Simulation summary

According to MACE-MPA-0 (machine-learned potential), AuAgIn(1 1 0) in I4mm, tetragonal (10.1 Å thin film) has an E_surf of 0.42 J m-2. At the DFT-HSE06 level, the (100) surface of UPS in P4/nmm (14.8 Å film) (remark: doubtful: it includes the strain energy of another functional's geometry) shows an E_surf of 1.04 J m-2.